1. CHC(C)O* → CCO* + CH* on Rh(211) precovered with 16.9 O atoms/nm², 1.07 nm² cell: r2SCAN+rVV10//rev-vdW-DF2 (remark: not checked against measurements; the surface itself rearranges; the layer rearranges into a higher form than its reference, and a lower one may exist; an adsorbed state may be short-lived; the layer rearranges into a lower form than its reference; the layer has a lower arrangement that the search missed; may include a further rebuilding of the surface; the layer is metastable; the slab's lower magnetic state isn't used) reaction energy (each species adsorbed separately) -0.83 eV